crystal  symmetry  system  functional  remark  result
bare NiSi(010), in the setting Pnma, whose b is the shortest axis  -  O atom (in C5CrO5; bonded to C; one of 4 alike) of reacted Cr(CO)6 (split into C5CrO5 (on Ni and Si) and CO (on Ni)), coverage 0.89 per nm²  r²SCAN+rVV10  the thin slab distorts; the surface is metastable, as it has a lower form; other products may be lower  bond length d(O-C) 1.15 Å; vertical offset Δz from the highest non-H atom of the pre-adsorption surface 3.1 Å
tetragonal (P42/nmc) HfO2 with Sn on 6.25% of the cation sites  -  clamped to the polar phase's (111) plane at 0% biaxial strain, in its own lowest orientation, one quasi-random Hf30Sn2O64 cell  r²SCAN+rVV10  the tetragonal cell is distorted, and is tetragonal only on average  average transverse effective charge Z*$_{T}$ of Sn 4.36 e; average transverse effective charge Z*$_{T}$ of Hf 5.22 e; average transverse effective charge Z*$_{T}$ of O -2.58 e
an isolated pair of neutral Mg and Pd atoms  -  lowest electronic state found, head-on collision, by centre-of-mass energy  scalar-relativistic MP2  not checked against measurements  closest-approach distance at 3000 eV 0.3407 Å
gas-phase dissociative ionization e⁻ + GeH2(NMe2)2 → GeH2(NMe2) + NMe2⁺ + 2 e⁻  -  -  PBE0-D3(BJ)//ωB97X-D3(BJ)  not checked against measurements; a ground state's spin is unsure; the ion is taken intact, though it has a lower isomer  minimum energy thermochemically required for the reaction at 0 K 11.50 eV
β-Si3N4(0001) with 6.0 NH2 and 6.0 NH per nm²  -  Cl atom (in BCl2H5HfN3; bonded to B; one of 2 alike) of the adsorbed product of the step Hf-N-H* + BCl3 → Hf-N-BCl2* + HCl (earlier: HfCl4 binds at N-H and loses Cl as HCl, then NH3 replaces the grafted group's Cl with NH2, releasing HCl (three times)), coverage 0.67 per nm²  PBEsol ΔSCF on r²SCAN+rVV10 geometries  not checked against measurements; the product may have lower forms  Cl 2p3/2 binding energy shift relative to Cl bonded to B in gas-phase BCl$_{3}$ -4.61 eV
clean Co(0001)  -  reaction MoO2Br2 → MoOBr2* + O*, 0.84 nm² cell  RPBE//r²SCAN+rVV10  r2SCAN+rVV10 missed its lab check on barriers; from a constrained structure, not a true saddle; the adsorbed molecule has a nearly broken bond  transition-state energy relative to the adsorbed state 0.73 eV
gaseous IrCp(CO)(PEt3)  -  -  PBE0-D3(BJ)  -  dipole moment of the molecule, μ 4.01 D; HOMO energy level -5.05 eV; computed HOMO–LUMO gap 4.69 eV; zero-point vibrational energy 773.0 kJ/mol; standard entropy S° at 298 K 580 J/(mol K); harmonic wavenumber of the most intense infrared absorption 2026 cm-1
Ni2TaAl  Fm-3m  r2SCAN structure  r²SCAN  the lattice has imaginary phonons at 295 K in one or more functionals  specific Sharvin conductance, (001) plane 0.586 ×10¹⁵ S/m²; specific Sharvin conductance, (110) plane 0.621 ×10¹⁵ S/m²; specific Sharvin conductance, (111) plane 0.653 ×10¹⁵ S/m²
bare W(110)  -  reaction N2H4 → NH2* + NH2* (dissociative adsorption), 1.13 nm² cell  transition-state theory on rev-vdW-DF2//r²SCAN+rVV10  r2SCAN+rVV10 missed its lab check on barriers  log10[k(100 °C)/s⁻¹], starting from the adsorbed state 11.1; log10[k(200 °C)/s⁻¹], starting from the adsorbed state 11.6; log10[k(300 °C)/s⁻¹], starting from the adsorbed state 11.9; log10[k(400 °C)/s⁻¹], starting from the adsorbed state 12.2
gas-phase dissociative electron attachment e⁻ + Htriaz → triaz⁻ + H  -  parent molecule: 1,3-diisopropyltriazene, triaz: the neutral radical of the 1,3-diisopropyltriazenido ligand  PBE0-D3(BJ)//ωB97X-D3(BJ)  not checked against measurements  minimum energy thermochemically required for the reaction at 0 K 2.01 eV
reaction RuO(dmbd)* → RuO* + dmbd* on Ru(10-11)  -  dmbd: 2,3-dimethylbutadiene  r²SCAN+rVV10//rev-vdW-DF2  this method puts whole depositions too far uphill  reaction energy for separately adsorbed reactants and products -0.15 eV
CHOH* → COH* + H* on the Al-terminated Al$_{3}$Ta(110) surface  -  -  rev-vdW-DF2  -  r(C···H) of the scissile bond in the transition structure 1.98 Å; transition-state imaginary-mode wavenumber with immobile slab atoms, sign dropped 384 cm-1; total net Bader charge of the adsorbed species in the TS geometry -1.61 e; change in forward activation energy on including zero-point energy -0.15 eV